Calculated properties

[r²SCAN+SOC] rhombohedral Na2Hg2CaBi2 (space group R-3m), +2% biaxial strain parallel to (0001): density of states N(E) averaged over approximately E_F ± 0.2 eV = 0.346 states/eV per atom
[SCAN] monoclinic ZrSi3C2Ge2 (space group Cm), 1.5 GPa: density of states N(E) averaged over approximately E_F ± 0.2 eV = 0.125 states/eV per atom
[GGA-PBEsol] tetragonal TaFeGa5 (space group P4/mmm): density of states N(E) averaged over approximately E_F ± 0.2 eV = 0.516 states/eV per atom
[HSE12] C11b Cr2Al (space group I4/mmm), +2% uniaxial strain along [100]: density of states N(E) averaged over approximately E_F ± 0.2 eV = 0.399 states/eV per atom, average v_F = 5.526 10⁵ m/s
[r²SCAN+D3(BJ)] Hf2SnTe6 (space group C2/m), on the lattice of Hf2VTe6: density of states N(E) averaged over approximately E_F ± 0.2 eV = 0.308 states/eV per atom, Voigt–Reuss–Hill shear modulus = 16.84 GPa, Young's modulus (Voigt–Reuss–Hill average) = 43.74 GPa, isotropic Poisson ratio (VRH) = 0.298
[GGA-PBEsol] tetragonal Ba2Mo2NO5 (space group P4/mmm): density of states N(E) averaged over approximately E_F ± 0.2 eV = 0.247 states/eV per atom
[GGA-PBEsol] orthorhombic Zr4N3 (space group Cmmm), +1.2% biaxial strain parallel to (001): density of states N(E) averaged over approximately E_F ± 0.2 eV = 0.415 states/eV per atom, E_strained − E_unstrained = 4.768 meV/atom, average in-plane stress (tensile positive) = 4.834 GPa
[rVV10] monoclinic SnGe2S4Te2 (space group Cm), fixed Ti2SnS4Te2 cell: density of states N(E) averaged over approximately E_F ± 0.2 eV = 0.334 states/eV per atom
[MS1] Ag2MnI6 (space group Fm-3m): density of states N(E) averaged over approximately E_F ± 0.2 eV = 0.210 states/eV per atom, spin polarization near the Fermi level = 2.42 %, maximum local spin moment = 3.287 μ_B
[r²SCAN] tetragonal molybdenum dioxide, +1.5% biaxial strain parallel to (110): density of states N(E) averaged over approximately E_F ± 0.2 eV = 0.203 states/eV per atom, spin polarization near the Fermi level = 100 %, maximum local spin moment = 1.429 μ_B, E_strained − E_unstrained = 9.621 meV/atom, average in-plane stress (tensile positive) = 8.748 GPa
[r²SCAN] orthorhombic Y3In5 (space group Cmmm): density of states N(E) averaged over approximately E_F ± 0.2 eV = 0.459 states/eV per atom, Voigt–Reuss–Hill shear modulus = 33.18 GPa, Young's modulus (Voigt–Reuss–Hill average) = 84.16 GPa, isotropic Poisson ratio (VRH) = 0.268, longitudinal sound velocity v_l (polycrystalline) = 3.923 km/s, transverse wave speed c_T in a polycrystalline solid = 2.208 km/s
[OFR2] rhombohedral MgCrH6 (space group R-3): density of states N(E) averaged over approximately E_F ± 0.2 eV = 0.102 states/eV per atom, spin polarization near the Fermi level = 24.27 %, maximum local spin moment = 2.539 μ_B